DFT results

tetragonal Co4Al3Ge (space group P4/mmm, No. 123) / PBEsol+SOC / magnetic moment: 0.15 μB/atom
tetragonal ScRhFeCd (space group I-4m2, No. 119) / HSE12s (remark: doubtful: it relaxed to a cell whose proportions differ from the given one's by over 8%) / magnetic moment: 0.67 μB/atom
MnSnS4 (space group P2/m), +1.5% shear strain between [010] and [001] / DFT-HSE06 / magnetic moment: 0.50 μB/atom
tetragonal Cs2FeGeTe4 (space group I-42m, No. 121) / DFT-PBEsol / magnetic moment: 0.50 μB/atom
MnIrPtAl (space group F-43m) / r²SCAN+rVV10 / magnetic moment: 1.24 μB/atom
tetragonal CoNi2Ga (space group P4/mmm, No. 123) / vdW-DF-cx / magnetic moment: 0.48 μB/atom
hexagonal VZn3 (space group P63/mmc, No. 194) / DFT-PBEsol / magnetic moment: 0.18 μB/atom
orthorhombic NiCu (space group Pmmn, No. 59) / DFT (LDA) / magnetic moment: 0.08 μB/atom
tetragonal MgNbCo2 (space group P4/mmm, No. 123) / r²SCAN-L / magnetic moment: 0.31 μB/atom
MnGaSn (space group I4mm), +0.5% biaxial strain in the (001) plane / DFT-r2SCAN / magnetic moment: 0.00 μB/atom
orthorhombic Co5Pt (space group Cmmm, No. 65) / r²SCAN+rVV10 / magnetic moment: 1.66 μB/atom
Mo2Co3Ag (space group P-6m2) / r²SCAN-L / magnetic moment: 0.51 μB/atom
hexagonal TiBiSe2 (space group P-6m2, No. 187) / TM / magnetic moment: 0.15 μB/atom
orthorhombic CuSiSO2 (space group Pmc21, No. 26), at 1 GPa / r²SCAN+D3(BJ) (remark: doubtful: the k-mesh, or the interpolation on it, may be too coarse) / magnetic moment: 0.08 μB/atom
MgMnPt2 (space group Pmmm), at 3 GPa / TASK / magnetic moment: 0.00 μB/atom
Ba2IrNiO6 (space group Fm-3m) / PBEsol+U / magnetic moment: 0.49 μB/atom